Computed values

- WSSe [P-3m1], +2.4% uniaxial strain along [1-100]: optB88-vdW minimum optical phonon frequency ω_min at the Γ point (imaginary modes negative) 21.34 cm^-1
- rock-salt TiN [Fm-3m], -3% biaxial strain in the (001) plane: PET-OMAD-S (machine-learned potential) minimum optical phonon frequency ω_min at the Γ point (imaginary modes negative) 488.7 cm^-1
- C15 CaAl2 [Fd-3m], at 2 GPa: DFT-PBEsol minimum optical phonon frequency ω_min at the Γ point (imaginary modes negative) 189.2 cm^-1
- NaBeAs [F-43m]: AM05 (remark: doubtful) minimum optical phonon frequency ω_min at the Γ point (imaginary modes negative) 248.0 cm^-1
- Cd5ZnS6 [P3m1], -0.5% biaxial strain in the (0001) plane: DFT-PBEsol minimum optical phonon frequency ω_min at the Γ point (imaginary modes negative) 26.37 cm^-1
- Sc5AlN6 [P31m]: PET-MAD-S 1.6 (machine-learned potential) minimum optical phonon frequency ω_min at the Γ point (imaginary modes negative) 203.0 cm^-1
- phosphorus [Cmce], +2.4% biaxial strain in the (010) plane, other dimensions held: PBE+D3(BJ) minimum optical phonon frequency ω_min at the Γ point (imaginary modes negative) 103.2 cm^-1
- titanium monosilicide [Cmmm], +1.5% uniaxial strain along [001]: PET-OMat-S (machine-learned potential) minimum optical phonon frequency ω_min at the Γ point (imaginary modes negative) 140.0 cm^-1